Q: What does HSE06 give for trigonal ordered Ga₀.₅Sc₀.₅N (P3m1) (using the GaAlN₂ cell parameters)?
A: The calculated smallest direct gap is 4.562 eV.

Task: estimate the PBEsol result for Ge2BiSbSe5 (R3m) (+0.5% biaxial strain in the (0001) plane) (remark: doubtful: the gap is so narrow that the bands may be crossed or inverted).
Answer: calculated smallest direct gap 0.249 eV